According to r²SCAN+rVV10, a single Ru adatom on Ta(110) with Si in a quarter of its top layer (remark: not checked against measurements; the added element's arrangement is assumed) has an E_exch, barrier for swapping with a top-layer atom of 0.741 eV.